Compound, Symmetry, System, Method, Result
K2Cu2SeTe, "P-6m2, no. 187", -, WC, formation energy from the elements -0.58 eV atom⁻¹
Hf2CSb, P63/mmc, -, HSE, lowest zone-centre optic mode frequency (negative when imaginary) 60.62 cm^-1
AlB4P3As2, "R3m, no. 160", 6 GPa, PET-OMAD-S (machine-learned potential), mean atomic volume 13.3 Å³/atom
NaGeAs, "P6_3mc, no. 186", -, PET-OMAD-S (machine-learned potential), elastic stiffness constant C44 15.80 GPa; isotropic Poisson ratio (VRH) 0.243; longitudinal acoustic velocity (polycrystalline average) 3.950 km s⁻¹; transverse sound velocity vt of the polycrystalline aggregate 2.300 km s⁻¹; Debye temperature from elastic constants 266.1 K